DFT results

PbCd3SeTe3 (R3m); PET-OMAD-S (machine-learned potential); lowest optical phonon frequency at Γ (imaginary shown as negative): 16.76 1/cm
LuMn6Se8 (Fm-3m); PBEsol (remark: not the ground state); lowest optical phonon frequency at Γ (imaginary shown as negative): 38.52 1/cm
Lu5Se4S (I4/mmm); PET-OMAD-S (machine-learned potential); lowest optical phonon frequency at Γ (imaginary shown as negative): 23.89 1/cm
AgAuPbO2 (C2/c); PBEsol; lowest optical phonon frequency at Γ (imaginary shown as negative): 26.71 1/cm
InAl3N3Sb (Cm); PBEsol; lowest optical phonon frequency at Γ (imaginary shown as negative): 50.78 1/cm
Pb4ZnS5 (I4); PET-OMAD-S (machine-learned potential); lowest optical phonon frequency at Γ (imaginary shown as negative): -52.50 1/cm
NbW4V5 (P4/mmm); PET-OMat-S (machine-learned potential); lowest optical phonon frequency at Γ (imaginary shown as negative): 33.94 1/cm
La4SiGe3 (Cm); PBEsol; lowest optical phonon frequency at Γ (imaginary shown as negative): 75.72 1/cm
Ga2NSb (P3m1); r2SCAN; lowest optical phonon frequency at Γ (imaginary shown as negative): 59.92 1/cm
CsRbLi2SnO4 (P-1); MACE-MPA-0+D3(BJ) (machine-learned potential); lowest optical phonon frequency at Γ (imaginary shown as negative): 55.33 1/cm
Au7Cu (Fmmm); PET-OMat-S (machine-learned potential); lowest optical phonon frequency at Γ (imaginary shown as negative): 30.11 1/cm
MgFeIr2 (Fm-3m); PET-OMat-S (machine-learned potential); lowest optical phonon frequency at Γ (imaginary shown as negative): 141.4 1/cm
xenon tetrafluoride (I4/m), at 8 GPa; rVV10; lowest optical phonon frequency at Γ (imaginary shown as negative): 183.0 1/cm
AlAsSiS (P3m1); PET-OMAD-S+D3(BJ) (machine-learned potential) (remark: doubtful: it relaxed to a cell whose proportions differ from the given one's by over 8%); lowest optical phonon frequency at Γ (imaginary shown as negative): 60.05 1/cm
Al2Si2O7 (Fd-3m), on the lattice of Sc2Si2O7; r2SCAN; lowest optical phonon frequency at Γ (imaginary shown as negative): -253.5 1/cm
WFe4 (I4/m); PET-OMat-S (machine-learned potential); lowest optical phonon frequency at Γ (imaginary shown as negative): 154.4 1/cm
BaCaTaNbO6 (F-43m); MACE-MPA-0 (machine-learned potential); lowest optical phonon frequency at Γ (imaginary shown as negative): -141.3 1/cm
ordered Ta0.5Nb0.5Ni2 (P-3m1); PET-OMat-S (machine-learned potential); lowest optical phonon frequency at Γ (imaginary shown as negative): 74.94 1/cm
Ca2LiPt4Ge3 (P-4m2); PBEsol; lowest optical phonon frequency at Γ (imaginary shown as negative): 45.66 1/cm
ZrFe2In (P4/mmm); PBEsol; lowest optical phonon frequency at Γ (imaginary shown as negative): 130.9 1/cm
Zr4Cd (C2/m); PET-OMat-S (machine-learned potential); lowest optical phonon frequency at Γ (imaginary shown as negative): 84.82 1/cm
VMo5ZrN7 (R3m); MACE-MPA-0 (machine-learned potential); lowest optical phonon frequency at Γ (imaginary shown as negative): -34.99 1/cm
ScAgCr2O8 (I-4m2); MACE-MPA-0 (machine-learned potential); lowest optical phonon frequency at Γ (imaginary shown as negative): 66.87 1/cm
C16H20S2 (P-1), at 4 GPa; r2SCAN+D3(BJ); lowest optical phonon frequency at Γ (imaginary shown as negative): 69.84 1/cm